rutile magnesium difluoride (space group P4$_{2}$/mnm)
functional: r2SCAN shifted to the HSE06 gap
direct absorption edge (α = 1 μm⁻¹): 9.79 eV
calculated offset of the absorption onset above the band gap: 0.32 eV
direct absorption edge (α = 10 μm⁻¹): 10.28 eV
589 nm absorption coefficient due to k-conserving transitions: 0.00 per μm
theoretical maximum power conversion efficiency of a 0.5 μm thick solar cell from direct absorption: 0.0 %

cesium potassium magnesium fluoride (CsKMgF$_{4}$) (space group I4mm)
functional: DFT (r2SCAN)
E(VB) − E(VB−1): 0.00 eV

C$_{10}$H$_{14}$ClMnN$_{5}$O$_{5}$ (space group P-1)
functional: r2SCAN+rVV10
Néel transition temperature: 15 K
MFA critical temperature T$_{c}$: 79 K
Weiss temperature: -79 K
spin-wave bandwidth: 7.8 meV
largest spin-wave velocity: 3.9 km s⁻¹
minimum spin-wave velocity: 0.82 km s⁻¹

BaSr$_{2}$Mg intermetallic (space group P4mm)
functional: DFT (r2SCAN)
number of 5p electrons per barium atom in filled states: 6.0
E$_{F}$-referenced center of mass of the occupied Ba 5p partial DOS: -14.46 eV

calcium vanadium boride (CaVB$_{4}$) (space group P6/mmm)
functional: DFT (r2SCAN)
L* value: 72
CIE a*: 2
color parameter b*: -3
chroma in the CIE L*a*b* colour space: 4

CaYCuAu (space group Amm2)
functional: DFT (r2SCAN)
ε$_{1}$ at 633 nm: -9.6
imaginary part of the dielectric constant at a wavelength of 633 nm: 10

Y3Mg4S8 (space group C2/m)
functional: DFT (r2SCAN)
single-crystal elastic constant C46: 0.4 GPa

lithium silver plutonium chloride (Li$_{2}$AgPuCl$_{8}$) (space group P-1)
functional: r2SCAN+rVV10 shifted to the HSE06 gap
long-wavelength refractive index: 2.20
high-frequency dielectric constant ε$_{∞}$: 4.85
refractive index at 589 nm: 2.20
long-wavelength refractive-index anisotropy: 0.738
double refraction for 589 nm light: 0.457
direct absorption edge (α = 1 μm⁻¹): 1.58 eV

Zr$_{2}$Pd$_{9}$Ag intermetallic (space group P4/mmm)
functional: DFT (r2SCAN)
R(450 nm): 59 %
R(550 nm): 65 %
R(633 nm): 59 %
R(650 nm): 58 %

Li2AgPbF8 (space group Cmmm)
functional: DFT (r2SCAN)
average volume per atom: 12.7 Å³ per atom

Ba$_{3}$GeP$_{4}$ (space group Pnma)
functional: r2SCAN+rVV10
Bader volume averaged over Ba sites: 27.7 Å^3
Bader volume averaged over Ge sites: 17.4 Å^3
Bader volume averaged over P sites: 30.6 Å^3

Ba2AuGa4Al3 (space group P-4m2)
functional: DFT (r2SCAN)
C$_{abs}$/V of a small sphere in water (400–700 nm): 13 μm²/μm³
C$_{abs}$/V of a small sphere in water (700–1350 nm): 6.0 μm²/μm³

Sr$_{2}$V$_{2}$OF$_{10}$ (space group Cmce)
functional: hybrid DFT (HSE06)
magnitude of the largest V magnetic moment within atomic spheres: 1.18 μB

barium chromium tantalum oxide (Ba$_{3}$CrTa$_{2}$O$_{9}$) (space group C2/m)
functional: r2SCAN+U
m$_{e}$* (DOS): 1.8 m_e
CB effective density of states at 300 K: 6e+19 per cm³
separation between the lowest conduction band and the next one of the same spin: 0.06 eV
hole effective mass: 32 m_e
density of states effective mass of holes: 16 m_e
effective density of states in the valence band at 300 K: 1.5e+21 per cm³

Sr3Ru4Sn4 (space group I-43m)
functional: DFT (r2SCAN)
L* value: 70
CIE a*: 3
color parameter b*: -2
chroma in the CIE L*a*b* colour space: 4

manganese cobalt boride (MnCoB) (space group Pnma)
functional: DFT (r2SCAN)
manganese site moment: 3.11 μB
cobalt site moment: 1.51 μB
boron site moment: -0.17 μB

Ba4YNp3O12 (space group C2/m)
functional: DFT (r2SCAN)
E$_{f}$: -3.43 eV atom⁻¹

intermetallic URh5Zn2 (space group I4/mmm, No. 139)
functional: DFT (r2SCAN)
E$_{f}$: -0.59 eV atom⁻¹

FrRb(O$_{2}$)$_{2}$ (space group C2/m)
functional: DFT (r2SCAN)
E$_{f}$: -0.91 eV atom⁻¹

C$_{7}$H$_{14}$BrNO (space group P-1)
functional: hybrid DFT (HSE06)
calculated direct band gap: 5.26 eV
bandgap calculated with spin–orbit coupling (SOC): 5.08 eV
calculated min. direct gap (incl. SOC): 5.16 eV

CaAuIn intermetallic (space group Pnma)
functional: DFT (r2SCAN)
C$_{abs}$/V of a small sphere in water (400–700 nm): 18 μm²/μm³
C$_{abs}$/V of a small sphere in water (700–1350 nm): 6.1 μm²/μm³

Fe3NiAl4 (space group P4/mmm)
functional: r2SCAN + SOC
magnetic polarization J (spin only): 0.27 T

LaY$_{5}$Al$_{6}$ intermetallic (space group Immm)
functional: DFT (r2SCAN)
unscreened plasma energy of the conduction electrons: 3.43 eV
minimum unscreened ħω_p over polarizations: 3.32 eV
energy of the lowest plasmon mode: 13.31 eV
−ε$_{1}$/ε$_{2}$ at 633 nm: 0.10
opaque-surface solar absorptance α$_{sol}$: 41 %
visible light transmission (VLT) through a 10 nm film: 16 %

cesium silver bromide (CsAg$_{3}$Br$_{6}$) (space group P1)
functional: r2SCAN+rVV10
NN Ag–Br separation: 2.56 Å
NN Cs–Br separation: 3.46 Å